Calculated properties

* BaSrBr2I2 in Imma, #74: B3LYP (remark: doubtful: it includes the strain energy of another functional's geometry) ΔH_mix relative to BaBrI (P4/nmm) and SrBrI (P4/nmm) 4.693 meV atom⁻¹